Simulation summary

With transition-state theory on r²SCAN+rVV10, we obtain for the etch step H(g) → H (on its neighbour O), with none of the surface's bonds parted, though O-Si is stretched to 2.3 Å (the first reaction of H• near the Si-O back bond of (*O)2(*S)SiF; S in place of one of the site's O neighbours) on OH-terminated α-cristobalite SiO₂(101) (4.9 single silanols/nm²) (1.63 nm² cell) (remark: this method missed its lab check on barriers; another bond may react more easily; semilocal DFT tends to lower or remove radicals' barriers) a log10 of the rate per vacant site in s⁻¹ for barrier crossing from the gas phase, 1 Torr and 25 °C of -18.8, a log10 of the rate per vacant site in s⁻¹ for barrier crossing from the gas phase, 1 Torr and 250 °C of -8.6 and a log10 of the rate per vacant site in s⁻¹ for barrier crossing from the gas phase, 1 Torr and 600 °C of -3.1. Calculations on a C atom (in C2H3O2; bonded to 3 H and C) of reacted acetic acid (split into C2H3O2 (on Zr) and H (on O)) on hydroxylated m-ZrO₂(001) at a bridging OH coverage of 7.5 nm⁻² (coverage 0.93 per nm²) with PBEsol ΔSCF on r²SCAN+rVV10 geometries (remark: its lab check passed, but had no case like this; other products may be lower) yield a BE(C 1s) relative to E_vac of the surface prior to adsorption (single-line experimental calibration) of 290.04 eV. Calculations on Fe at the coincidence interface of Cu(111) with Ti-terminated TiN(111) (most stable site, one solute atom per 0.66 nm², matched at 4:3 surface cells, rotated by 30°, TiN strained by -2.4% and -2.4%) with DFT (r2SCAN) (remark: an idealized interface, with no sites tried inside the TiN) yield a distance from the Fe solute to the nearest Ti atom of 2.44 angstrom, a distance from the Fe solute to the nearest Cu atom of 2.44 angstrom, a Bader charge of solute Fe of 0.06 e, a Hirshfeld magnetic moment on the Fe solute atom of 2.78 Bohr magnetons and a Voronoi atomic volume of segregated Fe of 12.5 Å³. With hybrid DFT (HSE06), we obtain for the Zn-Zn pair (ZnSi–ZnSi) in diamond cubic Si (Fd-3m) (in its lowest form at each charge) a (-/2-) CTL above the VBM of 0.58 eV, a pressure derivative of the (-1/-2) level position above the valence-band maximum of 3 meV/GPa and a ∂(E_CBM − ε(-1/-2))/∂P of -20 meV/GPa.